Ag in place of one Ni atom 0.5 Å below the Ni/Si-terminated NiSi(111) surface, axes b < a < c by BEEF-vdW on rescaled rev-vdW-DF2 geometries (remark: the same calculation in rev-vdW-DF2 missed its lab check on pure metals) => ΔE for host + Ag(s) → host with Ag replacing one Ni + Ni(s, ferromagnetic) 1.05 eV, seg. energy (ref. like site at depth 4.0 Å, negative favors this site) -1.44 eV
single chlorine atom substituted into the rhodium lattice 4.3 Å beneath the (111) face by BEEF-vdW on rescaled rev-vdW-DF2 geometries (remark: the same calculation in rev-vdW-DF2 missed its lab check on pure metals) => E_f(Cl_Rh) vs. HCl(g) − 0.5 H2(g) and solid Rh 3.54 eV
B substituting for one Ru atom 0.8 Å beneath the stepped Ru(10-15) surface by r2SCAN+rVV10 on rescaled rev-vdW-DF2 geometries (remark: the same calculation in rev-vdW-DF2 missed its lab check on pure metals) => substitution energy of B for Ru (B referenced to gas-phase BH3 minus 3/2 H2, Ru to solid Ru) -0.40 eV, seg. energy (ref. like site at depth 3.9 Å, negative favors this site) -1.41 eV
one Ge atom filling a single Mo vacancy 1.1 Å beneath the Si-terminated (112) facet of tetragonal-phase MoSi2, Ge relaxes off the site by RPBE on rescaled rev-vdW-DF2 geometries (remark: the same calculation in rev-vdW-DF2 missed its lab check on pure metals; metastable, as the impurity lies lower away from the site) => ΔE_sub (Ge from Ge(s), Mo to Mo(s)) 2.69 eV, seg. energy (ref. like site at depth 5.0 Å, negative favors this site) -1.74 eV